HfO₄W [Cmmm, No. 65] ((001) in-plane biaxial strain of +1.2%) was studied in WC, where its electronic DOS in a window of about ±0.2 eV centered on the Fermi energy equals 0.728 states/eV per atom.

SiSn [Fm-3m] (+1.5% biaxial strain in the (001) plane) was studied in r2SCAN meta-GGA, where its electronic DOS in a window of about ±0.2 eV centered on the Fermi energy equals 0.519 states/eV per atom, its mean magnitude of the group velocity on the Fermi surface equals 12.76 10⁵ m/s, its strain energy equals 6.419 meV atom⁻¹ and its mean in-plane stress σ∥ (positive = tensile) equals 2.899 GPa.

Within DFT (PBE), Cu (copper) is found to have an electronic DOS in a window of about ±0.2 eV centered on the Fermi energy of 0.296 states/eV per atom and a mean magnitude of the group velocity on the Fermi surface of 10.93 10⁵ m/s.

Within rev-vdW-DF2, ClFe₂P [P4mm, No. 99] (ε_[110] = -2%, uniaxial) is found to have an electronic DOS in a window of about ±0.2 eV centered on the Fermi energy of 0.633 states/eV per atom, a mean magnitude of the group velocity on the Fermi surface of 2.381 10⁵ m/s, a degree of spin polarisation around EF of -22.91 %, a highest spin magnetic moment among all atomic sites of 2.069 μB, a strain energy of 3.833 meV atom⁻¹ and a uniaxial stress (tension positive) of -3.706 GPa.

Within rev-vdW-DF2, GaScB2N4 [P3m1] (on the lattice of GaAlB2N4) is found to have an electronic DOS in a window of about ±0.2 eV centered on the Fermi energy of 0.466 states/eV per atom.

Within AM05, CoNiSi₆Ti [P3m1, No. 156] (ε_[1-100] = -2%, uniaxial) (remark: doubtful: the average over energy may be far from the value at the Fermi level itself, and can even change the other way) is found to have an electronic DOS in a window of about ±0.2 eV centered on the Fermi energy of 0.246 states/eV per atom.

delta-tungsten mononitride [P-6m2, No. 187] ((0001) in-plane biaxial strain of -1.2%) was studied in PBE+SOC, where its electronic DOS in a window of about ±0.2 eV centered on the Fermi energy equals 0.540 states/eV per atom and its mean magnitude of the group velocity on the Fermi surface equals 6.532 10⁵ m/s.

Within DFT (PBEsol), Al₆CuRu₂ [C2/m, No. 12] (strained +3% in shear between [010] and [100]) is found to have an electronic DOS in a window of about ±0.2 eV centered on the Fermi energy of 0.210 states/eV per atom and a strain energy of 5.134 meV atom⁻¹.

CrB-type calcium monosilicide was studied in SCAN, where its electronic DOS in a window of about ±0.2 eV centered on the Fermi energy equals 0.385 states/eV per atom.

Within PW91, ZrTaVSi6 [P2] is found to have an electronic DOS in a window of about ±0.2 eV centered on the Fermi energy of 0.270 states/eV per atom.

BiNb₂S₄Sb [P-3m1, No. 164] ((0001) in-plane biaxial strain of -1%) was studied in DFT (PBE), where its electronic DOS in a window of about ±0.2 eV centered on the Fermi energy equals 0.250 states/eV per atom, its strain energy equals 2.935 meV atom⁻¹ and its mean in-plane stress σ∥ (positive = tensile) equals -2.050 GPa.

Within DFT (PBE), L10 HgPd is found to have an electronic DOS in a window of about ±0.2 eV centered on the Fermi energy of 0.282 states/eV per atom and a mean magnitude of the group velocity on the Fermi surface of 9.360 10⁵ m/s.